Formula & Symmetry & Method & Computed band-gap energy [eV] \\
\hline
Ba$_4$Ge$_{15}$In$_8$ & R3, No. 146 & r2SCAN+rVV10 & 0.74 \\